Simulation summary

formula & system & theory & remark & result \\
\hline
slab model of the tetragonal ZrO2 (110) surface (P42/nmc, free-standing, 6 cation layers) & indexed with a = 3.6 Å, b = 3.6 Å, c = 5.2 Å, clean slab biaxially strained by +1.5%, symmetry fixed & HSE06 on r2SCAN+rVV10 geometries & not checked against measurements; keeps its phase only while its symmetry is held; the k-mesh can miss a band edge & two-surface average ionization energy (IE) 7.92 eV; EA (average of both surfaces) 3.41 eV; calculated bandgap energy (counting any surface states) 4.52 eV \\
freestanding Hf0.5Zr0.5O2 membrane with (100) faces and 6 cation layers, derived from the monoclinic P21/c polymorph & alternating Hf/Zr layers, coverage of 2 HF per 27 Å² surface cell on each side & HSE06 on r2SCAN+rVV10 geometries & this method missed its lab check; sensitive to the arrangement of H; the k-mesh can miss a band edge & IE from the bulk valence band edge (two-face mean) 8.76 eV \\
freestanding HfO2 membrane with (110) faces and 8 cation layers, derived from the monoclinic P21/c polymorph & each surface carrying 3 added HF per 38 Å² & r2SCAN+rVV10 & not checked against measurements; sensitive to the arrangement of H; the k-mesh can miss a band edge & two-surface average ionization energy (IE) 8.04 eV; EA (average of both surfaces) 3.29 eV; calculated bandgap energy (counting any surface states) 4.75 eV \\